{"compound": "substitutional Cl at one Se site next to a vacant Se site in the same Se plane of freestanding single-layer 2H-MoSe2", "method": "r2SCAN+rVV10", "remark": "not checked against measurements", "binding energy for neutral pair from neutral constituents (positive if bound) [eV]": 0.55}
{"compound": "substitutional Bi on the B site next to V_N in suspended monolayer h-BN", "method": "r2SCAN+rVV10", "remark": "depends on the cell's size; not checked against measurements", "binding energy for neutral pair from neutral constituents (positive if bound) [eV]": 3.69}
{"compound": "MoSi2 (molybdenum disilicide)", "space_group": "I4/mmm", "system": "molybdenum–silicon divacancy", "method": "DFT (PBEsol)", "remark": "not checked against measurements; may not be converged with the cell's size", "binding energy for Si vacancy and Mo vacancy (positive if bound) [eV]": 0.59}